At the DFT-PBEsol level, the band of the antisymmetric C-H stretch of CH3 bonded to O (the higher in wavenumber of 2 such; 2 modes per cell) at the reacting site after the step Si-H* + Si(nPr)(OMe)3 → Si-Si(nPr)(OMe)2* + MeOH on Si(100)-(2×1), with one H on each dimer atom (1.2 nm² cell) (remark: not checked against measurements; the product may have lower forms; rough, from few k-points) shows an integrated IR absorption intensity per cell, summed over both in-plane polarisations of 56 km/mol. At the r2SCAN+rVV10 level, the band of the umbrella of CH3 bonded to Si (2 modes per cell) at the reacting site after the step O-H* + SiMe3(NMe2) → O-SiMe2(NMe2)* + CH4 on a-SiO2 with 4.1 surface OH sites per nm² (1.5 nm² cell) (remark: not checked against measurements; one small patch, and a learned potential made the glass; noisy force constants; the product may have lower forms) shows an IR intensity per cell from the dynamic dipole normal to the surface of 2.2 km/mol. At the DFT-PBEsol level, the band of the Si-N stretch of NH bonded to Hf and Si (mixed with the motion of the slab's own bonds; one mode per cell) at the reacting site after the step N-H* + Hf(NMe2)4 → N-Hf(NMe2)3* + HNMe2 on (0001)-oriented β-Si3N4 with 6.0 NH2 and 6.0 NH surface species per nm² (1.5 nm² cell) (remark: not checked against measurements; the product may have lower forms; rough, from few k-points) shows an integrated IR absorption intensity per cell, summed over both in-plane polarisations of 27 km/mol. According to DFT-PBEsol, the band of the antisymmetric C-H stretch of CH3 bonded to Si (6 modes per cell) at the reacting site after the step O-H* + SiMe3(NMe2) → O-SiMe3* + HNMe2 on hydroxylated m-HfO2(001) (7.6 μ-OH per nm²) (1.1 nm² cell) (remark: not checked against measurements; the product may have lower forms) has an IR intensity per cell from the dynamic dipole normal to the surface of 11 km/mol.